Within DFT (PBEsol), a (001)-oriented surface of Mn<sub>4</sub>HfAs<sub>2</sub> (space group P4<sub>2</sub>/mnm) (film thickness 9.4 Å) (remark: doubtful) is found to have a surface energy of 2.27 J/m².
Within r2SCAN+SOC, a (10-10)-oriented surface of RuTa<sub>2</sub>N<sub>3</sub> (space group P-62m) (film thickness 4.4 Å) is found to have a density of states within about 0.2 eV of the Fermi level of 0.960 states/eV per atom.
Within hybrid DFT (HSE06), AuBa<sub>2</sub>N (space group R-3m) is found to have a calculated band gap of 1.20 eV.
Within DFT (PBEsol), Ge2SiN4 (space group R3m) is found to have a calculated widest gap near the Fermi level of 1.905 eV and a calculated gap between filled and empty levels of 1.905 eV.
Within DFT (r2SCAN), Cu substituting for Pt in BaPtTe (space group P63/mmc) (1 in 8) is found to have a lattice constant a of 4.653 Å, a lattice constant c of 9.351 Å, a mean distance from the doped site to its 3 nearest neighbours of 2.630 Å and a change in volume per atom of -0.007 %.
Al substituting for Ga (site 3 of 3) in InGa7Sb8 (space group Fmm2) (14.3% Al) was studied in TPSSh, where its calculated widest gap near the Fermi level equals 0.698 eV and its calculated gap between filled and empty levels equals 0.698 eV.
Within DFT (PBEsol), the (100) surface of Sr2Ca2Mg (space group I4/mmm) (6.2 Å film) is found to have a density of states within about 0.2 eV of the Fermi level of 1.332 states/eV per atom.
P substituting for As in Pt5NiAs (space group Pmmm) (1 in 4) was studied in DFT (r2SCAN), where its net spin moment of the cell equals 0.000 μB.